We ran r2SCAN+U on LuBi3O6 [P21/m] and found that its V/N is 16.8 Å³ per atom.